compound & symmetry & method & result & experimental value \\
\hline
Ga2HfTaN5 & No. 29 & DFT (r2SCAN) & volume per atom 12.1 Å³/atom & - \\
GaSnSb & No. 186 & r2SCAN+rVV10 & formation enthalpy -0.09 eV per atom & - \\
Ba2MgTe3 & No. 62 & DFT (r2SCAN) & density 4.95 g/cm^3; cohesion energy 3.85 eV per atom & - \\
LuFeC & P42/mmc & DFT (r2SCAN) & volume per atom 14.6 Å³/atom & - \\
K3CoSn4 & No. 59 & DFT (r2SCAN) & density 3.80 g/cm^3; decomposition energy (negative if stable) 123 meV atom⁻¹; cohesion energy 2.70 eV per atom & - \\
bismuth vanadate & No. 36 & G0W0 with spin-orbit coupling & calculated band gap Eg 3.20 eV & - \\
TiTcO4 & No. 14 & r2SCAN+U & volume per atom 10.8 Å³/atom & - \\
Ba2Ag4O3 & No. 63 & DFT (r2SCAN) & volume per atom 18.9 Å³/atom & - \\
ZrNbWN5 & No. 59 & DFT (r2SCAN) & calculated band gap Eg 1.02 eV & - \\
Cd4TlBiAs4 & No. 10 & DFT (r2SCAN) & density 7.53 g/cm^3; decomposition energy (negative if stable) 41 meV atom⁻¹; cohesion energy 2.12 eV per atom; DOS at EF 0.04 per eV per atom & - \\
FeRh3O6 & No. 146 & DFT (r2SCAN) & calculated smallest direct band-gap energy Eg,dir 0.79 eV & - \\
Cu2Mo2O5 & No. 2 & DFT (r2SCAN) & net spin moment 0.00 μB/atom & - \\
Be3In2O4 & No. 29 & DFT (r2SCAN) & formation enthalpy -2.27 eV per atom & - \\
Ag2Cu2FeGa3Se8 & No. 115 & hybrid DFT (HSE06) & calculated smallest direct band-gap energy Eg,dir 1.09 eV; calculated band gap in the presence of spin-orbit coupling 1.05 eV & - \\
4H-SiC & P63mc & hybrid DFT (HSE06) & calculated smallest direct band-gap energy Eg,dir 4.37 eV & SiC (3C, F-43m): smallest direct gap = 6.0 eV (298 K) \\
Ag2IrWO6 & No. 148 & DFT (r2SCAN) & volume per atom 11.5 Å³/atom & - \\
Cr4Co4Ga3 & I4/mmm & DFT (r2SCAN) & formation enthalpy -0.05 eV per atom & - \\
MoNi2Cu & No. 225 & DFT (r2SCAN) & calculated band gap Eg 0.00 eV & - \\
Ca3MoO5 & No. 194 & DFT (r2SCAN) & density 3.86 g/cm^3; decomposition energy (negative if stable) 249 meV atom⁻¹; cohesion energy 5.55 eV per atom & - \\
NaHgSb & P63mc & DFT (r2SCAN) & K0 39 GPa & - \\
CsFeI3 & No. 15 & r2SCAN+U+rVV10 & calculated smallest direct band-gap energy Eg,dir 2.60 eV & - \\
RaSnWO6 & P312 & DFT (r2SCAN) & volume per atom 16.3 Å³/atom & - \\
AgSn2As3 & No. 9 & r2SCAN+rVV10 & volume per atom 27.4 Å³/atom & - \\
Mg3GeO5 & No. 51 & DFT (r2SCAN) & volume per atom 10.2 Å³/atom & - \\